DFT results

amorphous SiO$_{2}$ bearing 4.1 silicon-bound CH$_{3}$ groups per square nanometer, N atom (in a molecule with no bond to the surface; bonded to 2 C and Zr; one of 4 alike) of intact adsorbed Zr(NMe2)4, 0.69 nm⁻² coverage by PBEsol ΔSCF on r2SCAN+rVV10 geometries (remark: not checked against measurements; one small patch, and a learned potential made the glass) -> N 1s core-level shift relative to N bonded to 2 C and Zr in gas-phase Zr(NMe2)4 -0.71 eV